When monoclinic ZrTiVS₆ (Cm, No. 8) is calculated with DFT (LDA), the mean density of states in a window of roughly ±0.2 eV centred on E_F is 0.500 states/eV per atom, the spin polarization around the Fermi energy is 83.85 % and the largest local magnetic moment (spin contribution) is 1.088 Bohr magnetons. When rhombohedral Sc₄Ir₃ (R3̄m, No. 166) (ε_[112̄0] = -1%, uniaxial) is calculated with hybrid DFT (HSE06), the mean density of states in a window of roughly ±0.2 eV centred on E_F is 0.534 states/eV per atom, the strain-induced change in total energy is 0.676 meV atom⁻¹ and the uniaxial stress σ (positive in tension) is -1.229 GPa. When V3Mo3Ge2 (Pmm2) is calculated with DFT (r2SCAN), the mean density of states in a window of roughly ±0.2 eV centred on E_F is 0.396 states/eV per atom. When monoclinic SnWSe₄ (P2/m, No. 10) is calculated with LDA (VWN), the mean density of states in a window of roughly ±0.2 eV centred on E_F is 0.386 states/eV per atom. When tetragonal Ba₃LaAu₄ (P4/mmm, No. 123) is calculated with OFR2, the mean density of states in a window of roughly ±0.2 eV centred on E_F is 0.866 states/eV per atom. We ran DFT-PBEsol on cubic AlRu₇ (Fm3̄m, No. 225) and found that its mean density of states in a window of roughly ±0.2 eV centred on E_F is 1.138 states/eV per atom. We ran r2SCAN+rVV10 on orthorhombic Rh₅Pt (Cmmm, No. 65) and found that its mean density of states in a window of roughly ±0.2 eV centred on E_F is 1.356 states/eV per atom. We ran DFT (LDA) on hexagonal CaCo₅ (P6/mmm, No. 191) and found that its mean density of states in a window of roughly ±0.2 eV centred on E_F is 1.669 states/eV per atom, its spin polarization around the Fermi energy is -82.16 % and its largest local magnetic moment (spin contribution) is 1.675 Bohr magnetons. We ran DFT (r2SCAN) on Ta2GaC (R-3m) and found that its mean density of states in a window of roughly ±0.2 eV centred on E_F is 0.441 states/eV per atom, its average Fermi velocity is 5.312 10⁵ m/s, its Voigt–Reuss–Hill shear modulus is 61.81 GPa, its isotropic Young's modulus in the Voigt–Reuss–Hill (VRH) scheme is 167.8 GPa, its elastic modulus C11 is 335.7 GPa and its elastic modulus C12 is 121.1 GPa. When hexagonal In₃AuAl₃Ge₂ (P6̄2m, No. 189) (ε_biax = +2.4% in the (101̄0) plane) is calculated with rev-vdW-DF2, the mean density of states in a window of roughly ±0.2 eV centred on E_F is 0.408 states/eV per atom. We ran DFT (r2SCAN) on trigonal HfV₃Al₂C₂ (P3m1, No. 156) (fixed HfV₃In₂C₂ cell) and found that its mean density of states in a window of roughly ±0.2 eV centred on E_F is 0.606 states/eV per atom. We ran rev-vdW-DF2 on hexagonal ScS (P6₃/mmc, No. 194) and found that its mean density of states in a window of roughly ±0.2 eV centred on E_F is 0.596 states/eV per atom and its average Fermi velocity is 3.993 10⁵ m/s. When Zr2S3 (C2/m) (-2.25% uniaxial strain along [100], other dimensions held) is calculated with AM05, the mean density of states in a window of roughly ±0.2 eV centred on E_F is 0.464 states/eV per atom. When rhombohedral Ta₃WSe₆ (R3, No. 146) is calculated with DFT-PBEsol (remark: doubtful: the average over energy may be far from the value at the Fermi level itself, and can even change the other way), the mean density of states in a window of roughly ±0.2 eV centred on E_F is 0.608 states/eV per atom. When MoAu3 (R-3m) is calculated with DFT (r2SCAN) (remark: doubtful), the mean density of states in a window of roughly ±0.2 eV centred on E_F is 0.646 states/eV per atom. When orthorhombic ScSi₂ (Cmcm, No. 63) is calculated with hybrid DFT (HSE06), the mean density of states in a window of roughly ±0.2 eV centred on E_F is 0.302 states/eV per atom, the Voigt–Reuss–Hill shear modulus is 78.67 GPa, the isotropic Young's modulus in the Voigt–Reuss–Hill (VRH) scheme is 185.9 GPa, the Poisson's ratio (Hill) is 0.182, the polycrystalline longitudinal sound velocity is 7.749 km s⁻¹ and the shear sound speed (polycrystalline) is 4.832 km s⁻¹. We ran DFT (LDA) on tetragonal LuTeSe₂O (P4/nmm, No. 129) and found that its mean density of states in a window of roughly ±0.2 eV centred on E_F is 0.152 states/eV per atom. When orthorhombic FeNi₅Pt (Imm2, No. 44) is calculated with DFT (r2SCAN), the mean density of states in a window of roughly ±0.2 eV centred on E_F is 1.026 states/eV per atom, the spin polarization around the Fermi energy is -69.33 % and the largest local magnetic moment (spin contribution) is 3.075 Bohr magnetons. When orthorhombic Zr₃Fe₂Cu (Cmmm, No. 65) is calculated with DFT-PBEsol, the mean density of states in a window of roughly ±0.2 eV centred on E_F is 0.706 states/eV per atom. When rhombohedral ordered Mg₀.₅Zn₀.₅La₂Ag (R3̄m, No. 166) is calculated with DFT (r2SCAN), the mean density of states in a window of roughly ±0.2 eV centred on E_F is 1.050 states/eV per atom, the Voigt–Reuss–Hill shear modulus is 12.44 GPa, the isotropic Young's modulus in the Voigt–Reuss–Hill (VRH) scheme is 34.26 GPa, the elastic modulus C11 is 68.81 GPa, the elastic modulus C12 is 44.17 GPa and the elastic modulus C13 is 28.95 GPa. When CaPt2AlSn (P4/nmm) (-1% uniaxial strain along [110]) is calculated with DFT-PBEsol, the mean density of states in a window of roughly ±0.2 eV centred on E_F is 0.543 states/eV per atom, the strain-induced change in total energy is 0.282 meV atom⁻¹ and the uniaxial stress σ (positive in tension) is -0.562 GPa. When rhombohedral RuNiGe₂Si₂ (R3̄m, No. 166) is calculated with DFT-PBEsol, the mean density of states in a window of roughly ±0.2 eV centred on E_F is 0.393 states/eV per atom. When hexagonal Co₆BPb₂ (P6̄2m, No. 189) is calculated with BLYP, the mean density of states in a window of roughly ±0.2 eV centred on E_F is 1.483 states/eV per atom, the spin polarization around the Fermi energy is -74.29 % and the largest local magnetic moment (spin contribution) is 1.175 Bohr magnetons. When TaW4Mo5 (P4/mmm) is calculated with BLYP (remark: doubtful: the k-mesh, or the interpolation on it, may be too coarse), the mean density of states in a window of roughly ±0.2 eV centred on E_F is 0.637 states/eV per atom.